DFT results

compound; space group; case; theory; remark; result
zinc-blende InP; F-43m; Si on P's site, in its lowest form at each charge; r2SCAN meta-GGA; -; "relaxation volume in charge state 0 4.5 Å³; slope of the defect formation energy versus biaxial strain in the (001) plane (tensile positive) for charge state 0 -18 meV/%; lowest slope of formation energy vs. tensile strain among defect orientations, uniaxial stress along [110], charge 0 -27 meV/%; highest slope of formation energy vs. tensile strain among defect orientations, uniaxial stress along [110], charge 0 10 meV/%"
Al2Cu; I4/mcm; bound N–vacancy pair, with the vacancy on the Cu site,, nitrogen with 4 Al in its first coordination shell; r2SCAN meta-GGA; rough, from a coarse k-mesh; V_rel 0.2 Å³